DFT results

HSE06+D3 predicts that C18H10Cl2P2 (space group P2_1/c, No. 14) has a V/N of 12.4 A^3/atom.
r2SCAN gives YSc4GaN6 (space group P2/m, No. 10) a calculated min. direct gap of 0.715 eV.
SevenNet-0 (machine-learned potential) gives PdNiPtSi2 (space group Pmc21) (+2.4% biaxial strain in the (100) plane) (remark: doubtful: it relaxed to a cell whose proportions differ from the given one's by over 8%) a V/N of 13.8 A^3/atom.
MACE-MPA-0 (machine-learned potential) gives Ru3RhCo3 (space group R3m) (remark: without LO-TO splitting) a highest Γ-point phonon frequency of 223 1/cm.